Computed values

Within DFT (PBEsol), CrNb3Ti2N6 (P3m1, no. 156) (uniaxial strain ∥ [11-20]: +2%, transverse dimensions constant) is found to have a calculated band gap of 0.00 eV.
When ZnS (sphalerite, F-43m) is measured, the formation enthalpy is -208.2 kJ/mol (298 K). Within PBE+D3(BJ), wurtzite ZnS (P63mc) (remark: doubtful: it includes the strain energy of another functional's geometry) is found to have a formation energy per atom of -0.88 eV atom⁻¹.
Ni3Pd3CoMn (P-4m2, no. 115) ((100) biaxial strain, ε = +3%) was studied in PW91, where its total magnetic moment per atom equals 1.06 Bohr magnetons per atom.
ZnMgO2 (P4/mmm, no. 123) ((001) biaxial strain, ε = -3%) was studied in DFT (PBEsol), where its volume equals 9.3 Å3/atom.